{"compound": "Hf2IrSi2", "space_group": "C2/m", "method": "MACE-MPA-0 (machine-learned potential)", "remark": "without LO-TO splitting", "highest Γ-point phonon frequency [cm⁻¹]": 446}
{"compound": "C14H4S12", "space_group": "P21", "method": "rev-vdW-DF2", "hole conductivity effective mass (directional harmonic mean) [m_0]": 1.222}
{"compound": "Mn3MoO6 (manganese molybdenum oxide)", "space_group": "R-3", "method": "LDA+SOC", "net magnetization [Bohr magnetons per atom]": 1.48}
{"compound": "Ti2ZrSe5Te", "space_group": "P3m1", "method": "DFT-LDA", "density of states within about 0.2 eV of the Fermi energy [states/eV per atom]": 0.270}
{"compound": "Sn3Ge2SiN8", "space_group": "R3m", "system": "+1% uniaxial strain along [1-100]", "method": "BEEF-vdW", "calculated min. direct gap [eV]": 0.802}
{"compound": "ordered WS1.5Se0.5", "space_group": "Cm", "system": "+2.4% biaxial strain in the (100) plane, other dimensions held", "method": "rev-vdW-DF2", "remark": "doubtful", "CBM effective mass [m_0]": 0.46}
{"compound": "Cd2Pb2SeTe3", "space_group": "Fmm2", "method": "DFT-LDA", "remark": "doubtful: it includes the strain energy of another functional's geometry", "formation energy from the elements [eV per atom]": -0.18}
{"compound": "UCd2P2O10", "space_group": "C2/m", "method": "DFT (PBEsol)", "frequency of the lowest Γ-point optical mode (negative values denote imaginary frequencies) [cm⁻¹]": 56.84}
{"compound": "MgYPd4SnPb", "space_group": "C2/m", "method": "mBEEF", "density of states within about 0.4 eV of the Fermi energy [states/eV per atom]": 0.401}
{"compound": "La4InGaN2 (lanthanum indium gallium nitride)", "space_group": "P-6m2", "system": "on the lattice of Sc4InGaN2", "method": "MACE-MPA-0 (machine-learned potential)", "modulus of rigidity (Hill average) [GPa]": 29.06, "isotropic Young's modulus in the Voigt–Reuss–Hill (VRH) scheme [GPa]": 84.11, "C11 [GPa]": 253.4, "C12 [GPa]": 246.0, "C13 [GPa]": 278.3, "C33 [GPa]": 453.8}
{"compound": "intermetallic AgIn", "space_group": "P6/mmm", "method": "SCAN", "average volume per atom [Å^3/atom]": 22.4}
{"compound": "intermetallic Ti2Ta2CoAl7", "space_group": "Imm2", "system": "-0.5% biaxial strain in the (001) plane", "method": "PET-OMat-S (machine-learned potential)", "average volume per atom [Å^3/atom]": 15.4}